Calculated properties

the gas-phase reaction LaFCl2 → LaCl2 + F
functional: PBE0-D3(BJ)
d(La-F) to the leaving ligand in the reactant: 2.066 Å
total Mayer-Wiberg bond order to the leaving ligand: 0.93
compliance-based force constant of the bond that breaks: 272 N/m
atoms-in-molecules (AIM) charge on the leaving ligand in the reactant: -0.73 e
vertical bond dissociation energy, electronic energy only: 654 kJ mol⁻¹